{"formula": "Li3TaNb2Co3Al3", "sg": "P1", "xc": "HSE06", "remark": "doubtful: it includes the strain energy of another functional's geometry", "energy difference ΔE with respect to the Imm2 arrangement having 100% dissimilar-atom pairs [meV atom⁻¹]": 167.9}
{"formula": "Hg3Zn5S6Se2", "sg": "P3m1", "case": "+0.8% (0001) biaxial strain", "xc": "PBEsol", "cell volume per atom [Å^3/atom]": 22.4}
{"formula": "Y4LuP5", "sg": "I4/m", "xc": "PET-OMat-S (machine-learned potential)", "remark": "without LO-TO splitting", "ω_max(Γ) [cm⁻¹]": 285}
{"formula": "AgHgPS2O2", "sg": "C2", "xc": "LAK", "remark": "doubtful: it relaxed to a cell whose proportions differ from the given one's by over 8%", "directionally averaged hole effective mass (harmonic mean) [m_e]": 0.862}